Simulation summary

formula & functional & remark & harmonic specific heat at 500 K [J/(g K)] & harmonic specific heat at 600 K [J/(g K)] \\
\hline
amorphous 43.9Ta$_2$O$_5$–56.1TiO$_2$ (mol%) & r2SCAN+rVV10 & a learned potential made the glass & 0.435 & 0.452 \\
amorphous Sn75Ga16In9 oxide & r2SCAN+rVV10 & a learned potential made the glass & 0.454 & 0.470 \\